DFT results

MgZnSe2 [R3m], -1.5% biaxial strain in the (0001) plane | r²SCAN | a: 4.038 Å | c-axis length: 20.36 Å | calculated density: 4.291 g/cm³ | mean nearest-neighbor separation: 2.470 Å | shortest Mg–neighbor distance in the first coordination shell: 2.515 Å | maximum distance from Mg to its first-shell neighbors: 2.573 Å
Ga$_5$InBAs$_7$ [R3m], +3% uniaxial strain along [0001] | r²SCAN | a: 3.950 Å | c-axis length: 70.56 Å | calculated density: 5.219 g/cm³ | mean nearest-neighbor separation: 2.402 Å | shortest Ga–neighbor distance in the first coordination shell: 2.447 Å | maximum distance from Ga to its first-shell neighbors: 2.497 Å